DFT results

With r2SCAN+rVV10 on rev-vdW-DF2 geometries, we obtain for an ordered monolayer of the phosphonic acid C6H7O3P (R-PO(OH)2 → RPO3H* + H*, R = phenyl, H* on a surface anion) on bare ZnO(10-10) in the wurtzite structure (1-molecule cell, 2.98 molecules/nm²) (remark: not checked against measurements) a reaction energy per molecule relative to the uncoated surface and gas-phase molecules (negative = favorable) of -3.82 eV.

With rev-vdW-DF2, we obtain for an ordered monolayer of the carboxylic acid C12H25NO2 (R-COOH → RCOO* + ½ H2, R = 11-aminoundecyl) on bare (111)-oriented gold surface (1-molecule cell, 4.58 molecules/nm²) (remark: not checked against measurements; without the herringbone reconstruction) a reaction energy per molecule relative to the uncoated surface and gas-phase molecules (negative = favorable) of -0.69 eV, a monolayer formation energy per unit area from the uncoated surface and the gas (negative if favourable) of -3.2 eV/nm² and a bare-surface work function Φ0 of 5.44 eV.

With optB88-vdW on rev-vdW-DF2 geometries, we obtain for an ordered monolayer of the phosphonic acid C4H11O3P (R-PO(OH)2 → RPO3H* + ½ H2, R = butyl) on bare CoSi2(111), ending in a Si-Co-Si trilayer (2-molecule cell, 4.1 molecules/nm²) (remark: not checked against measurements; a packing that reacted further is lower, so the layer may not last) a reaction energy per molecule relative to the uncoated surface and gas-phase molecules (negative = favorable) of -2.42 eV.

With optB88-vdW on rev-vdW-DF2 geometries, we obtain for an ordered monolayer of the phosphonic acid C7H9O3P (R-PO(OH)2 → RPO3H* + ½ H2, R = benzyl) on bare W(110) (4.72 molecules per nm², 2 per cell) (remark: not checked against measurements) a reaction energy per molecule relative to the uncoated surface and gas-phase molecules (negative = favorable) of -3.26 eV.

With rev-vdW-DF2, we obtain for an ordered monolayer of the thiol C12H26S (R-SH → RS* + ½ H2, R = dodecyl) on bare (111)-oriented aluminum surface (2-molecule cell, 4.15 molecules/nm²) (remark: not checked against measurements; a thicker slab binds a little more weakly) a reaction energy per molecule relative to the uncoated surface and gas-phase molecules (negative = favorable) of -2.17 eV and a monolayer formation energy per unit area from the uncoated surface and the gas (negative if favourable) of -9.0 eV/nm².

With r2SCAN+rVV10 on rev-vdW-DF2 geometries, we obtain for an ordered monolayer of the thiol C11H22S (R-SH → RS* + H*, R = undec-10-enyl, H* on a surface anion) on pristine (-111) facet of monoclinic-phase ZrO2 (2-molecule cell, 4.51 molecules/nm²) (remark: not checked against measurements; protons moved, so the layer isn't quite the equation's product) a reaction energy per molecule relative to the uncoated surface and gas-phase molecules (negative = favorable) of -2.04 eV.

Calculations on an ordered monolayer of the phosphonic acid C11H25O4P (R-PO(OH)2 → RPO3H* + H*, R = 11-hydroxyundecyl, H* on a surface anion) on bare GaN(10-10) (3.04 molecules per nm², 1 per cell) with BEEF-vdW on rev-vdW-DF2 geometries (remark: not checked against measurements; protons moved, so the layer isn't quite the equation's product) yield a reaction energy per molecule relative to the uncoated surface and gas-phase molecules (negative = favorable) of -5.52 eV.

Calculations on an ordered monolayer of the phosphonic acid C18H39O3P (R-PO(OH)2 → RPO3H* + H*, R = octadecyl, H* on a surface anion) on bare rutile TiO2(110) (2-molecule cell, 3.49 molecules/nm²) with optB88-vdW on rev-vdW-DF2 geometries (remark: not checked against measurements; sensitive to the slab's thickness; protons moved, so the layer isn't quite the equation's product) yield a reaction energy per molecule relative to the uncoated surface and gas-phase molecules (negative = favorable) of -4.60 eV.

With rev-vdW-DF2, we obtain for an ordered monolayer of the alcohol C10H5F17O (R-OH → RO* + H*, R = 1H,1H,2H,2H-perfluorodecyl, H* on a surface anion) on bare hexagonal La2O3(0001) (2.49 molecules per nm², 1 per cell) (remark: not checked against measurements; includes a rearrangement of the surface) a reaction energy per molecule relative to the uncoated surface and gas-phase molecules (negative = favorable) of -1.64 eV and a monolayer formation energy per unit area from the uncoated surface and the gas (negative if favourable) of -4.1 eV/nm².

Calculations on an ordered monolayer of the amine C12H27N (R-NH2 → RNH2*, R = dodecyl) on clean (100) facet of MgO (1-molecule cell, 3.79 molecules/nm²) with BEEF-vdW on rev-vdW-DF2 geometries (remark: not checked against measurements) yield a reaction energy per molecule relative to the uncoated surface and gas-phase molecules (negative = favorable) of -1.16 eV.

Calculations on an ordered monolayer of the carboxylic acid C5H10O2 (R-COOH → RCOO* + H*, R = butyl, H* on a surface anion) on clean (110) facet of RuO2 (2-molecule cell, 3.4 molecules/nm²) with r2SCAN+rVV10 on rev-vdW-DF2 geometries (remark: not checked against measurements; r2SCAN+rVV10's magnetism here may be an artefact; without spin, though the layer may be magnetic) yield a reaction energy per molecule relative to the uncoated surface and gas-phase molecules (negative = favorable) of -2.83 eV.

Calculations on an ordered monolayer of the thiol C11H25NS (R-SH → RS* + ½ H2, R = 11-aminoundecyl) on bare (0001)-oriented cobalt surface (1-molecule cell, 3.81 molecules/nm²) with r2SCAN+rVV10 on rev-vdW-DF2 geometries (remark: not checked against measurements) yield a reaction energy per molecule relative to the uncoated surface and gas-phase molecules (negative = favorable) of -2.71 eV and a bare-surface work function Φ0 of 5.12 eV.

Calculations on an ordered monolayer of the carboxylic acid C12H24O3 (R-COOH → RCOO* + ½ H2, R = 11-hydroxyundecyl) on clean (110) facet of NiAl (1-molecule cell, 4.33 molecules/nm²) with r2SCAN+rVV10 on rev-vdW-DF2 geometries (remark: not checked against measurements) yield a reaction energy per molecule relative to the uncoated surface and gas-phase molecules (negative = favorable) of -2.45 eV and a bare-surface work function Φ0 of 4.90 eV.

Calculations on an ordered monolayer of the amine C18H39N (R-NH2 → RNH2*, R = octadecyl) on bare (0001)-oriented titanium surface (1-molecule cell, 4.49 molecules/nm²) with optB88-vdW on rev-vdW-DF2 geometries (remark: not checked against measurements; r2SCAN+rVV10's magnetism here may be an artefact; without spin, though the layer may be magnetic) yield a reaction energy per molecule relative to the uncoated surface and gas-phase molecules (negative = favorable) of -3.19 eV.

With r2SCAN+rVV10 on rev-vdW-DF2 geometries, we obtain for an ordered monolayer of the sulfonic acid C8H18O3S (R-SO3H → RSO3* + ½ H2, R = octyl) on bare (111)-oriented platinum surface (1-molecule cell, 5 molecules/nm²) (remark: not checked against measurements; includes a rearrangement of the surface) a reaction energy per molecule relative to the uncoated surface and gas-phase molecules (negative = favorable) of -1.26 eV.

Calculations on an ordered monolayer of the alcohol C4H10O (R-OH → RO* + ½ H2, R = butyl) on bare (111)-oriented nickel surface (1-molecule cell, 3.85 molecules/nm²) with BEEF-vdW on rev-vdW-DF2 geometries (remark: not checked against measurements) yield a reaction energy per molecule relative to the uncoated surface and gas-phase molecules (negative = favorable) of -0.36 eV and a bare-surface work function Φ0 of 5.28 eV.

Calculations on an ordered monolayer of the thiol C4H10S (R-SH → RS* + H*, R = butyl, H* on a surface anion) on clean (10-10) facet of AlN (2-molecule cell, 2.59 molecules/nm²) with r2SCAN+rVV10 on rev-vdW-DF2 geometries (remark: not checked against measurements) yield a reaction energy per molecule relative to the uncoated surface and gas-phase molecules (negative = favorable) of -3.46 eV.

Calculations on an ordered monolayer of the carboxylic acid C13H23F3O2 (R-COOH → RCOO* + H*, R = 12,12,12-trifluorododecyl, H* on a surface anion) on bare rutile SnO2(110) (1-molecule cell, 2.33 molecules/nm²) with rev-vdW-DF2 (remark: not checked against measurements; sensitive to the slab's thickness) yield a reaction energy per molecule relative to the uncoated surface and gas-phase molecules (negative = favorable) of -3.43 eV and a monolayer formation energy per unit area from the uncoated surface and the gas (negative if favourable) of -8.0 eV/nm².

Calculations on an ordered monolayer of the thiol C12H26S (R-SH → RS* + ½ H2, R = dodecyl) on bare (110)-oriented copper surface (1-molecule cell, 3.72 molecules/nm²) with rev-vdW-DF2 (remark: not checked against measurements; without the metal adatoms that real thiolates bind; a thicker slab binds a little more weakly) yield a reaction energy per molecule relative to the uncoated surface and gas-phase molecules (negative = favorable) of -2.31 eV and a monolayer formation energy per unit area from the uncoated surface and the gas (negative if favourable) of -8.6 eV/nm².

With BEEF-vdW on rev-vdW-DF2 geometries, we obtain for an ordered monolayer of the alkene C12H7F17 (C-H* + R-CH=CH2 → C-CH2CH2R*, R = 1H,1H,2H,2H-perfluorodecyl) on H-capped diamond(111), each top C atom bonded to exactly one H (1-molecule cell, 2.61 molecules/nm²) (remark: not checked against measurements) a reaction energy per molecule relative to the uncoated surface and gas-phase molecules (negative = favorable) of -0.68 eV.

Calculations on an ordered monolayer of the phosphonic acid C11H25O4P (R-PO(OH)2 → RPO3H* + ½ H2, R = 11-hydroxyundecyl) on bare Ag(111) (4.63 molecules per nm², 1 per cell) with rev-vdW-DF2 (remark: not checked against measurements) yield a reaction energy per molecule relative to the uncoated surface and gas-phase molecules (negative = favorable) of -1.98 eV, a monolayer formation energy per unit area from the uncoated surface and the gas (negative if favourable) of -9.2 eV/nm² and a bare-surface work function Φ0 of 4.77 eV.

Calculations on an ordered monolayer of the alcohol C4H10O (R-OH → RO* + ½ H2, R = butyl) on bare (110)-oriented molybdenum surface (2-molecule cell, 4.09 molecules/nm²) with BEEF-vdW on rev-vdW-DF2 geometries (remark: not checked against measurements) yield a reaction energy per molecule relative to the uncoated surface and gas-phase molecules (negative = favorable) of -1.61 eV and a bare-surface work function Φ0 of 4.80 eV.

Calculations on an ordered monolayer of the carboxylic acid C12H22O2 (R-COOH → RCOO* + H*, R = undec-10-enyl, H* on a surface anion) on pristine (001) facet of monoclinic-phase HfO2 (2-molecule cell, 2.53 molecules/nm²) with r2SCAN+rVV10 on rev-vdW-DF2 geometries (remark: not checked against measurements; the surface may rebuild to a lower form; includes a rearrangement of the surface) yield a reaction energy per molecule relative to the uncoated surface and gas-phase molecules (negative = favorable) of -3.63 eV.

With BEEF-vdW on rev-vdW-DF2 geometries, we obtain for an ordered monolayer of the sulfonic acid C8H18O3S (R-SO3H → RSO3* + ½ H2, R = octyl) on clean (100) facet of TiN (2-molecule cell, 3.2 molecules/nm²) (remark: not checked against measurements) a reaction energy per molecule relative to the uncoated surface and gas-phase molecules (negative = favorable) of -2.88 eV and a bare-surface work function Φ0 of 3.15 eV.